PbLiCsSe₂ (C2/m) | r2SCAN + spin-orbit coupling | valence-band spin splitting Δ_v: 0.00 meV | VB spin-splitting coefficient α: 0.00 eV Å | conduction-electron spin splitting: 0.00 meV | SOC-induced spin-splitting parameter α (conduction band): 0.00 eV Å
KNbO3 (Amm2) | r2SCAN + spin-orbit coupling | valence-band spin splitting Δ_v: 0.00 meV | conduction-electron spin splitting: 0.00 meV
Zr₆O₁₁ (Pmm2) | r2SCAN + spin-orbit coupling | valence-band spin splitting Δ_v: 0.00 meV | conduction-electron spin splitting: 22 meV
C24H30B2N2O2 (P-1) | r2SCAN + spin-orbit coupling | valence-band spin splitting Δ_v: 0.00 meV | VB spin-splitting coefficient α: 0.00 eV Å | conduction-electron spin splitting: 0.00 meV | SOC-induced spin-splitting parameter α (conduction band): 0.00 eV Å
alpha-Sn₂P₂O₇ (P2₁/c) | r2SCAN + spin-orbit coupling | valence-band spin splitting Δ_v: 0.00 meV | VB spin-splitting coefficient α: 0.00 eV Å | conduction-electron spin splitting: 0.00 meV | SOC-induced spin-splitting parameter α (conduction band): 0.00 eV Å
AuP₁₀ (P1̄) | r2SCAN + spin-orbit coupling | valence-band spin splitting Δ_v: 0.00 meV | VB spin-splitting coefficient α: 0.00 eV Å | conduction-electron spin splitting: 0.00 meV | SOC-induced spin-splitting parameter α (conduction band): 0.00 eV Å
Ag5Au3S4 (P1) | r2SCAN + spin-orbit coupling | valence-band spin splitting Δ_v: 5 meV | VB spin-splitting coefficient α: 0.09 eV Å | conduction-electron spin splitting: 14 meV
Cs₂CeAs₂O₈ (I4₁/amd) | r2SCAN + spin-orbit coupling | valence-band spin splitting Δ_v: 0.00 meV | VB spin-splitting coefficient α: 0.00 eV Å | conduction-electron spin splitting: 0.00 meV | SOC-induced spin-splitting parameter α (conduction band): 0.00 eV Å
Fr2KYBr6 (Fm-3m) | r2SCAN + spin-orbit coupling | valence-band spin splitting Δ_v: 0.00 meV | VB spin-splitting coefficient α: 0.00 eV Å | conduction-electron spin splitting: 0.00 meV | SOC-induced spin-splitting parameter α (conduction band): 0.00 eV Å
Rh₂Li₂GeO₆ (C2/m) | r2SCAN + spin-orbit coupling | valence-band spin splitting Δ_v: 0.00 meV | VB spin-splitting coefficient α: 0.00 eV Å | conduction-electron spin splitting: 0.00 meV | SOC-induced spin-splitting parameter α (conduction band): 0.00 eV Å
CoBO₃ (R3̄c) | r2SCAN + spin-orbit coupling | valence-band spin splitting Δ_v: 0.00 meV | VB spin-splitting coefficient α: 0.00 eV Å | conduction-electron spin splitting: 0.00 meV | SOC-induced spin-splitting parameter α (conduction band): 0.00 eV Å
In₂ScYO₆ (R3) | r2SCAN + spin-orbit coupling | valence-band spin splitting Δ_v: 17 meV | conduction-electron spin splitting: 0.00 meV
GaAsO4 (C2221) | r2SCAN + spin-orbit coupling | valence-band spin splitting Δ_v: 0.00 meV | conduction-electron spin splitting: 0.00 meV
Lu₂BaSi₃O₁₀ (P2₁/m) | r2SCAN + spin-orbit coupling | valence-band spin splitting Δ_v: 0.00 meV | VB spin-splitting coefficient α: 0.00 eV Å | conduction-electron spin splitting: 0.00 meV | SOC-induced spin-splitting parameter α (conduction band): 0.00 eV Å
AgHBr (Fmmm) | r2SCAN + spin-orbit coupling | valence-band spin splitting Δ_v: 0.00 meV | VB spin-splitting coefficient α: 0.00 eV Å | conduction-electron spin splitting: 0.00 meV | SOC-induced spin-splitting parameter α (conduction band): 0.00 eV Å
AgCeLiSe₃ (P2₁/m) | r2SCAN + spin-orbit coupling | valence-band spin splitting Δ_v: 0.00 meV | VB spin-splitting coefficient α: 0.00 eV Å | conduction-electron spin splitting: 0.00 meV | SOC-induced spin-splitting parameter α (conduction band): 0.00 eV Å